Simulation summary

BaMg2Zn in R3m; r2SCAN; occupation n_5p per Ba atom 6.0; DOS-weighted average of E − EF over occupied Ba 5p states -14.32 eV; occupation n_3d per Zn atom 10; DOS-weighted average of E − EF over occupied Zn 3d states -7.26 eV
CsGdZnO3 in Cmcm; r2SCAN; occupation n_5p per Cs atom 5.9; centre of gravity of the occupied Cs 5p states with respect to the top of the valence band -7.52 eV; occupation n_5d per Gd atom 1.3; centre of gravity of the occupied Gd 5d states with respect to the top of the valence band -2.45 eV; occupation n_4f per Gd atom 7.1; centre of gravity of the occupied Gd 4f states with respect to the top of the valence band -2.26 eV
Sn4Te2SeS in P2/m; r2SCAN+rVV10; occupation n_5s per Sn atom 1.9; DOS-weighted average of E − EF over occupied Sn 5s states -6.62 eV; occupation n_5p per Sn atom 1.8; occupation n_5s per Te atom 1.8; DOS-weighted average of E − EF over occupied Te 5s states -11.93 eV; occupation n_5p per Te atom 4.3
MnPd4Au4 in I4/mmm; r2SCAN; occupation n_3d per Mn atom 5.4; DOS-weighted average of E − EF over occupied Mn 3d states -3.13 eV; occupation n_4d per Pd atom 9.4; DOS-weighted average of E − EF over occupied Pd 4d states -2.33 eV; occupation n_5d per Au atom 9.7; DOS-weighted average of E − EF over occupied Au 5d states -4.28 eV
NaTl2BiF6 in P2_1/c; r2SCAN; occupation n_6p per Bi atom 1.0; centre of gravity of the occupied Bi 6p states with respect to the top of the valence band -3.98 eV; occupation n_2p per F atom 5.6; centre of gravity of the occupied F 2p states with respect to the top of the valence band -2.60 eV
Ga5Sn in Immm; r2SCAN; occupation n_4s per Ga atom 1.2; DOS-weighted average of E − EF over occupied Ga 4s states -5.69 eV; occupation n_4p per Ga atom 1.9; DOS-weighted average of E − EF over occupied Ga 4p states -3.93 eV; occupation n_5s per Sn atom 1.4; DOS-weighted average of E − EF over occupied Sn 5s states -6.61 eV
Ba2Pd5Sb in I4mm; r2SCAN; occupation n_5p per Ba atom 6.0; DOS-weighted average of E − EF over occupied Ba 5p states -13.28 eV; occupation n_4d per Pd atom 9.5; DOS-weighted average of E − EF over occupied Pd 4d states -2.38 eV; occupation n_5s per Sb atom 1.6; DOS-weighted average of E − EF over occupied Sb 5s states -9.79 eV
Y3Pd2AuIn3 in P-62m; r2SCAN; occupation n_5s per In atom 1.2; DOS-weighted average of E − EF over occupied In 5s states -5.79 eV; occupation n_5p per In atom 2.4; DOS-weighted average of E − EF over occupied In 5p states -2.39 eV
Hf2CoRu5B2 in P4/mbm; r2SCAN; occupation n_5d per Hf atom 2.8; DOS-weighted average of E − EF over occupied Hf 5d states -2.93 eV; occupation n_3d per Co atom 7.4; DOS-weighted average of E − EF over occupied Co 3d states -3.45 eV; occupation n_4d per Ru atom 7.3; DOS-weighted average of E − EF over occupied Ru 4d states -2.78 eV
Ag6UF12 in R-3; r2SCAN; occupation n_2p per F atom 5.5; DOS-weighted average of E − EF over occupied F 2p states -4.63 eV
Ca2YNbO6 in Pc; r2SCAN; occupation n_4d per Y atom 1.2; centre of gravity of the occupied Y 4d states with respect to the top of the valence band -2.17 eV; occupation n_4d per Nb atom 2.5; centre of gravity of the occupied Nb 4d states with respect to the top of the valence band -3.20 eV; occupation n_2p per O atom 5.1; centre of gravity of the occupied O 2p states with respect to the top of the valence band -1.56 eV
Ba2Mn3Sb2O2 in I4/mmm; r2SCAN; occupation n_5p per Ba atom 5.9; DOS-weighted average of E − EF over occupied Ba 5p states -13.80 eV; occupation n_3d per Mn atom 5.4; DOS-weighted average of E − EF over occupied Mn 3d states -4.04 eV; occupation n_5s per Sb atom 1.7; DOS-weighted average of E − EF over occupied Sb 5s states -10.16 eV